DFT results

compound; symmetry; system; method; result
2H β-gallium selenide; -; free-standing 2D crystal, number of layers: 3; PBE+D3(BJ); "mean NN distance 2.461 Å; thickness between the outermost atoms 20.77 Å; mean interlayer distance 7.979 Å"
rhombohedral TiAl4 (11-20) surface; R-3m; 4.4 Å thick film; DFT-PBE; "mean NN distance 2.735 Å; slab thickness between the outermost nuclei 2.911 Å; shortest interatomic distance 2.639 Å"
tetragonal In2AlAs3 (100) surface; I-4m2; 6.4 Å thick film; DFT-PBE; "mean NN distance 2.578 Å; slab thickness between the outermost nuclei 4.880 Å; shortest interatomic distance 2.474 Å"
rhombohedral Fe2O3 (ferric oxide); R-3c; (0001) surface, 8.9 Å thick film; DFT-PBE; "mean NN distance 1.888 Å; slab thickness between the outermost nuclei 7.899 Å; shortest interatomic distance 1.828 Å"
rhombohedral PdAu (11-20) surface; R-3m; 7.2 Å thick film; DFT-PBE; "mean NN distance 2.778 Å; slab thickness between the outermost nuclei 5.677 Å; shortest interatomic distance 2.733 Å"
orthorhombic ordered Hf0.5Ti1.5N (010) surface; Amm2; 13.9 Å thick film; DFT (r2SCAN); "mean NN distance 2.082 Å; slab thickness between the outermost nuclei 13.01 Å; shortest interatomic distance 1.998 Å"
orthorhombic Sb2Te3 (antimony telluride); Pnma; free-standing 2D crystal, number of layers: 2; PBE+D3(BJ); "mean NN distance 2.903 Å; thickness between the outermost atoms 12.87 Å; mean interlayer distance 6.842 Å"
hexagonal sodium phosphide (0001) surface; P63/mmc; 4.4 Å thick film; DFT-PBE; "mean NN distance 2.894 Å; slab thickness between the outermost nuclei 2.920 Å; shortest interatomic distance 2.869 Å"